DFT results

Crystal	Symmetry	Case	Method	Longest center-to-vertex distance in the In coordination polyhedron [Å]	out-of-plane strain normal to (100) [%]
In2Ga2AsP2Sb	P2	-2% (100) biaxial strain	DFT (r2SCAN)	2.713	1.928